compound	symmetry	case	theory	result
NbCu₂	Immm	lattice fixed to that of NbPd₂	WC	DOS near EF (about ±0.2 eV) 0.754 states/eV per atom; Fermi-surface average of vF 3.452 10⁵ m/s
Sn2Si7C	R3m	-1.5% biaxial strain in the (0001) plane	HSE06	DOS near EF (about ±0.2 eV) 0.080 states/eV per atom; ΔE vs. the undeformed cell 6.085 meV per atom; average in-plane normal stress (+ tensile, − compressive) -3.183 GPa
BaLaTi₂O₆	P4/mmm	-	HSE06	DOS near EF (about ±0.2 eV) 0.223 states/eV per atom
NbPtCu₂	P4/mmm	-	r²SCAN	DOS near EF (about ±0.2 eV) 1.071 states/eV per atom; Fermi-surface average of vF 3.290 10⁵ m/s
SrMgZn₂	Amm2	-	r2SCAN+SOC	DOS near EF (about ±0.2 eV) 0.506 states/eV per atom; Fermi-surface average of vF 6.120 10⁵ m/s
Cu₃Ag	P6̄m2	-	PBEsol	DOS near EF (about ±0.2 eV) 0.315 states/eV per atom; Fermi-surface average of vF 10.40 10⁵ m/s; G_VRH 47.30 GPa; VRH Young's modulus 128.3 GPa; elastic constant C11 224.3 GPa; elastic constant C12 134.0 GPa
Ca₂InSn	P4/mmm	-	PBEsol	DOS near EF (about ±0.2 eV) 0.367 states/eV per atom; G_VRH 26.18 GPa; VRH Young's modulus 64.33 GPa; elastic constant C11 67.83 GPa; elastic constant C12 8.82 GPa; elastic constant C13 35.66 GPa
SnFe3Ge2	P6/mmm	-	r2SCAN+rVV10	DOS near EF (about ±0.2 eV) 0.539 states/eV per atom; spin polarisation of the electronic states near the Fermi level -4.02 %; largest local magnetic moment (spin contribution) 2.368 μB
Ta₈Ir	I4/mmm	-	HSE06	DOS near EF (about ±0.2 eV) 0.746 states/eV per atom
PtSe2	R-3m	at 1 GPa	rVV10	DOS near EF (about ±0.2 eV) 0.112 states/eV per atom
Hf₂Rh₆C	Fm3̄m	-	PBEsol	DOS near EF (about ±0.2 eV) 0.653 states/eV per atom; G_VRH 117.4 GPa; VRH Young's modulus 305.6 GPa; elastic constant C11 383.5 GPa; elastic constant C12 193.1 GPa; elastic constant C44 135.1 GPa
CaAuGe	P6₃/mmc	-	vdW-DF-cx	DOS near EF (about ±0.2 eV) 0.684 states/eV per atom
VWTi₂Si₄	Pmm2	-	HISS	DOS near EF (about ±0.2 eV) 0.369 states/eV per atom
Pt₂CuLi	Fm3̄m	-	LDA	DOS near EF (about ±0.2 eV) 0.731 states/eV per atom; Fermi-surface average of vF 3.872 10⁵ m/s
Hf₂NbC₂N	I4mm	lattice fixed to that of Hf₂ZrC₂N	PBEsol	DOS near EF (about ±0.2 eV) 0.306 states/eV per atom; polarization-averaged intraband plasma energy 5.652 eV; basal-plane Drude plasma energy ħω_p 6.285 eV; intraband plasma frequency ωp (E ∥ c) 4.101 eV; direction-averaged ρλ 11.06 10⁻¹⁶ Ω m²; basal-plane ρλ 9.337 10⁻¹⁶ Ω m²
AlB2	P6/mmm	+2.4% uniaxial strain along [11-20], other dimensions held	LDA	DOS near EF (about ±0.2 eV) 0.121 states/eV per atom; ΔE vs. the undeformed cell 8.371 meV per atom; uniaxial stress σ (positive in tension) 13.06 GPa